crystal & space group & case & functional & result & measured \\
\hline
Cu4As6N12O & I-43m & at 9 GPa & DFT-r2SCAN & lattice constant a 8.221 Å; density 5.307 g/cm³; mean distance to the nearest neighbour 1.809 Å; shortest distance from N to its first shell of neighbours 1.769 Å; longest distance from N to its first shell of neighbours 1.978 Å; change in volume -5.896 % & - \\
Ta2NbMo3 & I4/mmm & -1.5% biaxial strain in the (001) plane & DFT-r2SCAN & lattice constant a 4.481 Å; lattice constant c 19.58 Å; density 12.55 g/cm³; mean distance to the nearest neighbour 2.769 Å; shortest distance from Nb to its first shell of neighbours 2.769 Å; longest distance from Nb to its first shell of neighbours 2.773 Å & - \\
dreyerite (BiVO4) & - & +1.2% biaxial strain in the (001) plane & DFT-r2SCAN & lattice constant a 7.397 Å; lattice constant c 6.407 Å; density 6.137 g/cm³; mean distance to the nearest neighbour 1.837 Å; shortest distance from Bi to its first shell of neighbours 2.421 Å; longest distance from Bi to its first shell of neighbours 2.499 Å & unstrained BiVO4 (dreyerite, I41/amd): density 6.25 g/cm³ (X-ray); unstrained BiVO4 (zircon, I41/amd): a = 7.3, c = 6.457 Å \\
TaNbRu2Cu4 & Pmm2 & +2% uniaxial strain along [001] & DFT-r2SCAN & lattice constant a 3.603 Å; lattice constant b 3.889 Å; lattice constant c 7.834 Å; density 11.05 g/cm³; mean distance to the nearest neighbour 2.592 Å; shortest distance from Ta to its first shell of neighbours 2.532 Å & - \\
SrMoW5S8 & P1 & at 10 GPa & DFT-r2SCAN & lattice constant a 6.373 Å; lattice constant b 6.378 Å; lattice constant c 6.387 Å; density 8.707 g/cm³; mean distance to the nearest neighbour 2.417 Å; shortest distance from Sr to its first shell of neighbours 2.755 Å & - \\
Pd5SnPb & P4/mmm & -0.5% uniaxial strain along [001] & DFT-r2SCAN & lattice constant a 4.059 Å; lattice constant c 7.613 Å; density 11.36 g/cm³; mean distance to the nearest neighbour 2.776 Å; shortest distance from Pb to its first shell of neighbours 2.767 Å; longest distance from Pb to its first shell of neighbours 2.767 Å & - \\
GeSi4C4Sn & Cm & - & DFT-r2SCAN & lattice constant a 11.02 Å; lattice constant b 3.302 Å; lattice constant c 8.128 Å; density 4.485 g/cm³; mean distance to the nearest neighbour 1.972 Å; β of the conventional cell 118.3 ° & - \\
BaZrPd2Sb2 & P-3m1 & +1.5% biaxial strain in the (0001) plane & DFT-r2SCAN & lattice constant a 4.650 Å; lattice constant c 8.131 Å; density 7.470 g/cm³; mean distance to the nearest neighbour 2.915 Å; shortest distance from Sb to its first shell of neighbours 2.764 Å; longest distance from Sb to its first shell of neighbours 3.528 Å & - \\
HfSSe & C2/m & at 6 GPa & r²SCAN+D3(BJ) & lattice constant a 23.33 Å; lattice constant b 3.598 Å; lattice constant c 6.216 Å; density 7.617 g/cm³; mean distance to the nearest neighbour 2.542 Å; shortest distance from Se to its first shell of neighbours 2.616 Å & - \\
Ir3Co4Pt & P4mm & - & DFT-PBEsol & lattice constant a 2.647 Å; lattice constant c 14.16 Å; density 16.86 g/cm³; mean distance to the nearest neighbour 2.518 Å & - \\
PbCdF4 & P4/mmm & - & DFT-HSE06 & lattice constant a 3.988 Å; lattice constant c 5.774 Å; density 7.155 g/cm³; mean distance to the nearest neighbour 2.419 Å; shortest distance from F to its first shell of neighbours 2.397 Å; longest distance from F to its first shell of neighbours 2.820 Å & - \\
Y3C & R-3m & at 1 GPa & DFT-r2SCAN & lattice constant a 3.581 Å; lattice constant c 27.36 Å; density 4.569 g/cm³; mean distance to the nearest neighbour 2.748 Å; shortest distance from Y to its first shell of neighbours 2.470 Å; longest distance from Y to its first shell of neighbours 3.818 Å & - \\